compound, symmetry, case, method, result
Zr3C2P, P63/mmc, -, GGA-PBEsol, wavenumber of the lowest-lying optical phonon at the Brillouin zone centre (negative if imaginary) 85.69 1/cm; basal-plane resistivity due to electron-phonon scattering at 300 K 19.25 μΩ·cm; phonon contribution to the c-axis resistivity at 300 K 70.37 μΩ·cm; electron-phonon coupling parameter 0.384; conduction-electron mean free path at 300 K 6.944 nm
MgCd4Se5, I-4m2, -, r²SCAN, B_0 52 GPa
Al2Se5, #87, +0.5% biaxial strain in the (001) plane, GGA-PBEsol, strain energy per atom 0.117 meV/atom; half-trace of the in-plane stress tensor (compression negative) 0.238 GPa
SnRh5, #155, -, GGA-PBEsol, "product of resistivity and electron mean free path in the ab plane 11.63 10⁻¹⁶ Ω m²; ρ_0 × λ (∥ c) 10.22 10⁻¹⁶ Ω m²; Poisson's ratio (Voigt–Reuss–Hill average) 0.355; longitudinal sound velocity v_l (polycrystalline) 5.425 km/s; speed of sound (shear waves, polycrystal) 2.569 km/s; elastic Debye temperature θ_D 353.3 K"